{"formula": "NbTi2MoN4", "sg": "P4/mmm", "case": "at 2 GPa", "xc": "PBE", "density of states within about 0.2 eV of the Fermi level [states/eV per atom]": 0.529}
{"formula": "InNiO3", "sg": "P63/mmc", "xc": "PBEsol", "remark": "doubtful", "density of states within about 0.2 eV of the Fermi level [states/eV per atom]": 0.481}
{"formula": "Sb2RuFeO6", "sg": "C2/m, no. 12", "case": "at 5 GPa", "xc": "PBEsol", "density of states within about 0.2 eV of the Fermi level [states/eV per atom]": 0.715, "spin polarisation near the Fermi level [%]": -29.90}
{"formula": "IrRhO4", "sg": "Cmmm, no. 65", "case": "at 4 GPa", "xc": "r2SCAN", "density of states within about 0.2 eV of the Fermi level [states/eV per atom]": 0.491}